When Cu3Mo2O8(OH)2 (P21/c) is calculated with DFT (r2SCAN), the me* at 19° from [101] is 3.8 m_e, the me* along [10−1] is 9.1 m_e and the effective mass of electrons along the crystallographic b axis is 10 m_e.